Computed values

Crystal; Symmetry; System; Method; Remark; Enthalpy relative to the Ibam structure [meV/atom]
SiO2; I-42d, No. 122; pressure: 8 GPa; rigid-ion Morse (force field); doubtful: it includes the strain energy of another functional's geometry; -467.3